Computed values

Calculations on dissociative electron ionisation of an isolated SiFClBr molecule into SiClBr⁺, atomic fluorine and 2 outgoing electrons with PBE0-D3(BJ)//ωB97X-D3(BJ) (remark: not checked against measurements) yield a 0 K thermochemical limit for the reaction of 13.91 eV.